r2SCAN+rVV10 gives Sc5SbTe5 (C2/m) a compression modulus of 58 GPa.
r2SCAN gives ZnPd3O6 (Cmmm) a compression modulus of 202 GPa.
r2SCAN predicts that Zr2Ta4Al7 (R-3m) has a compression modulus of 148 GPa.
r2SCAN+rVV10 gives TaNCl2 (P6_3/m) a compression modulus of 26 GPa.
r2SCAN predicts that Co16Si15As (R3) has a compression modulus of 241 GPa.
r2SCAN predicts that CoPt3Sn4 (Cmce) has a compression modulus of 131 GPa.
r2SCAN predicts that Sc3BiAs (Pnma) has a compression modulus of 74 GPa.
r2SCAN gives Ti3Mo2SiC4 (P63/mmc) a compression modulus of 261 GPa.
r2SCAN gives AgVMoTeO8 (P2/c) a compression modulus of 45 GPa.
r2SCAN+rVV10 gives SbAs2I9 (P3) a compression modulus of 8 GPa.
r2SCAN+rVV10 gives Cs4RbLi4Te4 (I4/mmm) a compression modulus of 12 GPa.
r2SCAN predicts that HgZn3O4 (Pmn2_1) has a compression modulus of 134 GPa.